Calculated properties

Task: estimate the PBE result for the Ta-Ru compound Ta3Ru2 (#123) ((100) plane strained biaxially by +1%, remaining dimensions unchanged).
Answer: density of states within about 0.2 eV of the Fermi energy 0.976 states/eV per atom

Task: estimate the PBE result for the Pb-Bi compound PbBi (#221).
Answer: density of states within about 0.2 eV of the Fermi energy 0.623 states/eV per atom, average electron speed at the Fermi level 11.03 10⁵ m/s and relative total energy (C2/m phase taken as zero) -41.42 meV per atom

Task: estimate the revPBE+D3(BJ) result for the La-Ag-Zn compound LaAgZn (#187) (+1% [11-20] uniaxial strain).
Answer: density of states within about 0.2 eV of the Fermi energy 0.592 states/eV per atom, total energy per atom referenced to zero strain 1.060 meV per atom and uniaxial tensile stress (negative in compression) 0.962 GPa

Task: estimate the PBEsol result for corundum-type titanium(III) oxide (#167) (+1% [0001] uniaxial strain) (remark: doubtful).
Answer: density of states within about 0.2 eV of the Fermi energy 0.434 states/eV per atom

Task: estimate the WC result for Ta2Si3C5 (#156).
Answer: density of states within about 0.2 eV of the Fermi energy 0.220 states/eV per atom

Q: What does LDA give for BaCdVO4 (barium cadmium vanadium oxide) (#107)?
A: The density of states within about 0.2 eV of the Fermi energy is 0.435 states/eV per atom, the spin polarisation near the Fermi level is 66.60 % and the maximum spin magnetic moment on a single atom is 0.639 μB.

Task: estimate the PBEsol result for the Co-Ni-Cu compound CoNi2Cu2 (#160) (pressure: 5 GPa).
Answer: density of states within about 0.2 eV of the Fermi energy 0.934 states/eV per atom, spin polarisation near the Fermi level -51.53 % and maximum spin magnetic moment on a single atom 1.594 μB

Task: estimate the WC result for K (Im-3m).
Answer: density of states within about 0.2 eV of the Fermi energy 0.760 states/eV per atom and average electron speed at the Fermi level 8.162 10⁵ m/s

Q: What does PBE give for the Fe-Co compound Fe5Co (#164)?
A: The density of states within about 0.2 eV of the Fermi energy is 1.409 states/eV per atom, the spin polarisation near the Fermi level is 9.53 % and the maximum spin magnetic moment on a single atom is 2.178 μB.

Task: estimate the PBEsol result for Pb2FeNbO6 (lead iron niobium oxide) (#123) (+1.6% [001] uniaxial strain).
Answer: density of states within about 0.2 eV of the Fermi energy 0.308 states/eV per atom, spin polarisation near the Fermi level -43.31 %, maximum spin magnetic moment on a single atom 3.209 μB, total energy per atom referenced to zero strain 0.521 meV per atom and uniaxial tensile stress (negative in compression) 0.963 GPa
When unstrained PbFe0.5Nb0.5O3 (alloy, rhombohedral perovskite, R3) is measured, the ordered moment is 2.55 μB (polycrystal, for Fe, 4.2 K, neutron diffraction).

Task: estimate the PBEsol result for TaAs (tantalum arsenide) (#194).
Answer: density of states within about 0.2 eV of the Fermi energy 0.325 states/eV per atom

Task: estimate the SCAN result for Bi2TiAlO6 (bismuth titanium aluminum oxide) (#123) (pressure: 6 GPa).
Answer: density of states within about 0.2 eV of the Fermi energy 0.277 states/eV per atom

Q: What does PBE give for Ir2Ni2SiGe3 (#6) (pressure: 12 GPa) (remark: doubtful: the k-mesh, or the interpolation on it, may be too coarse)?
A: The density of states within about 0.2 eV of the Fermi energy is 0.375 states/eV per atom.

Q: What does rVV10 give for Ti2CS2 (I4/mmm)?
A: The density of states within about 0.2 eV of the Fermi energy is 0.355 states/eV per atom.

Q: What does revPBE give for the Li-Ag compound LiAg3 (#65) (remark: doubtful: it relaxed to a cell whose proportions differ from the given one's by over 8%)?
A: The density of states within about 0.2 eV of the Fermi energy is 0.308 states/eV per atom and the average electron speed at the Fermi level is 10.39 10⁵ m/s.

Task: estimate the LDA result for Pb3CGe2 (#119).
Answer: density of states within about 0.2 eV of the Fermi energy 0.289 states/eV per atom, Hill shear modulus 18.57 GPa, Hill-averaged Young's modulus 50.04 GPa, second-order elastic constant C11 74.33 GPa, second-order elastic constant C12 45.74 GPa and second-order elastic constant C13 44.85 GPa

Task: estimate the PBE result for the Rh-Ni-Fe compound RhNi2Fe3 (#156).
Answer: density of states within about 0.2 eV of the Fermi energy 0.802 states/eV per atom, spin polarisation near the Fermi level -59.94 % and maximum spin magnetic moment on a single atom 2.825 μB

Task: estimate the PBE result for IrCoAl2 (Fm-3m) (+2% uniaxial strain along [111]).
Answer: density of states within about 0.2 eV of the Fermi energy 0.396 states/eV per atom and average electron speed at the Fermi level 3.521 10⁵ m/s

Task: estimate the LAK result for RuNiCu3 (I4mm) (-2.4% biaxial strain in the (110) plane).
Answer: density of states within about 0.2 eV of the Fermi energy 0.928 states/eV per atom

Q: What does r²SCAN+D4 give for the Mg-Ag compound MgAg (#166) ((0001) plane strained biaxially by -1.5%)?
A: The density of states within about 0.2 eV of the Fermi energy is 0.303 states/eV per atom, the average electron speed at the Fermi level is 11.24 10⁵ m/s, the total energy per atom referenced to zero strain is 4.166 meV per atom and the average in-plane stress (tensile positive) is -2.421 GPa.

Task: estimate the LDA result for the Rh-Pt compound RhPt (#166).
Answer: density of states within about 0.2 eV of the Fermi energy 1.613 states/eV per atom and average electron speed at the Fermi level 4.495 10⁵ m/s

Q: What does r²SCAN give for SnTiO2 (tin titanium oxide) (#166) (remark: doubtful)?
A: The density of states within about 0.2 eV of the Fermi energy is 0.521 states/eV per atom.

Task: estimate the PBE result for CoNi2Si6 (P-3m1) (-1.5% biaxial strain in the (0001) plane).
Answer: density of states within about 0.2 eV of the Fermi energy 0.190 states/eV per atom and average in-plane stress (tensile positive) -4.947 GPa

Task: estimate the PBEsol result for the Ru-Co compound RuCo (#166).
Answer: density of states within about 0.2 eV of the Fermi energy 1.327 states/eV per atom, average electron speed at the Fermi level 4.152 10⁵ m/s, spin polarisation near the Fermi level -15.93 %, maximum spin magnetic moment on a single atom 1.124 μB and relative total energy (P3m1 phase taken as zero) 78.79 meV per atom

Q: What does PBE give for Ni3Sn3Sb (Cm) (+1.5% biaxial strain in the (100) plane)?
A: The density of states within about 0.2 eV of the Fermi energy is 0.467 states/eV per atom, the total energy per atom referenced to zero strain is 3.794 meV per atom and the average in-plane stress (tensile positive) is 2.229 GPa.

Task: estimate the PBE result for the Ag-In compound AgIn3 (#187).
Answer: density of states within about 0.2 eV of the Fermi energy 0.433 states/eV per atom, average electron speed at the Fermi level 9.883 10⁵ m/s, direction-averaged ωp 8.068 eV, bare in-plane plasma frequency ωp,ab 8.036 eV, Drude ħω_p (c-axis component) 8.132 eV and product of resistivity and electron mean free path, averaged over directions 9.526 10⁻¹⁶ Ω m²

Q: What does r²SCAN give for Pt3NiGeSi3 (#6)?
A: The density of states within about 0.2 eV of the Fermi energy is 0.264 states/eV per atom.

Q: What does LDA (VWN) give for SrPtIn2 (Cmcm) (+4.5% shear strain between [001] and [100])?
A: The density of states within about 0.2 eV of the Fermi energy is 0.447 states/eV per atom.

Q: What does PBEsol give for a 2D sheet of HfSnSe4 (hafnium tin selenide)?
A: The density of states within about 0.2 eV of the Fermi energy is 0.189 states/eV per atom.

Q: What does PBEsol give for D022 TaAl3 (I4/mmm) (+2% uniaxial strain along [110], other dimensions held)?
A: The density of states within about 0.2 eV of the Fermi energy is 0.164 states/eV per atom, the average electron speed at the Fermi level is 3.414 10⁵ m/s, the total energy per atom referenced to zero strain is 5.911 meV per atom and the uniaxial tensile stress (negative in compression) is 5.875 GPa.

Task: estimate the PBEsol result for ZrNb4C2N3 (#166).
Answer: density of states within about 0.2 eV of the Fermi energy 0.421 states/eV per atom

Task: estimate the PBEsol result for Fe3Pt2Ni3 (P4mm) (-4.5% uniaxial strain along [110]).
Answer: density of states within about 0.2 eV of the Fermi energy 0.891 states/eV per atom, spin polarisation near the Fermi level -38.10 %, maximum spin magnetic moment on a single atom 2.757 μB, total energy per atom referenced to zero strain 26.79 meV per atom and uniaxial tensile stress (negative in compression) -16.50 GPa